Q: What does PET-OMAD-S (machine-learned potential) give for the trigonal ordered Rb0.5K2.5P(11-20) surface (P3m1) (14.1 Å thick film)?
A: The surface energy is 0.22 J m-2.